First-principles data

Calculations on a copper-on-silicon substitution in 4H-SiC (4H polytype, charge +1, spin 1, on the hexagonal site of Si, about C1 symmetry, nucleus: Cu with 4 C at 2.00 to 2.02 Å, part of the defect, 2.01 Å from the atom with the most spin) with HSE06 (remark: transition-metal guests' couplings missed their lab check; much of the isotropic part may be the PAW potential's error; the orbital term is left out, and may be large) yield a smallest-magnitude principal value of the ⁶³Cu hyperfine tensor of -69.0 MHz, a middle-magnitude principal ⁶³Cu HFCC of -134 MHz, a ⁶³Cu principal hyperfine coupling constant (largest in magnitude) of -239 MHz and a core-polarization contribution to the isotropic hyperfine coupling constant of ⁶³Cu of -34.1 MHz.
With HSE06, we obtain for a copper-on-silicon substitution in alpha-quartz SiO2 (charge -1, spin 1, about C2 symmetry, nucleus: Cu with 4 O at 1.81 to 1.82 Å, part of the defect and with the most spin) (remark: transition-metal guests' couplings missed their lab check; much of the isotropic part may be the PAW potential's error; the orbital term is left out, and may be large) a smallest-magnitude principal value of the ⁶³Cu hyperfine tensor of -151 MHz, a middle-magnitude principal ⁶³Cu HFCC of -290 MHz, a ⁶³Cu principal hyperfine coupling constant (largest in magnitude) of -308 MHz and a core-polarization contribution to the isotropic hyperfine coupling constant of ⁶³Cu of -170 MHz.